[r2SCAN+rVV10] CoCr2Se4 (110) surface [C2/m], 10.2 Å thick layer: net magnetization = 1.00 Bohr magnetons per atom
[BEEF-vdW] Mn3Co2, (001) film, about 9 Å thick ({11-21} on the underlying hexagonal axes) (remark: doubtful): net magnetization = 0.84 Bohr magnetons per atom
[HSE] Zr2CoGa3 [P63/mmc], (10-10) surface, 4.5 Å film: net magnetization = 0.45 Bohr magnetons per atom
[vdW-DF-cx+SOC] L12 CoPt3 (111) surface, 11.1 Å thick layer: net magnetization = 0.69 Bohr magnetons per atom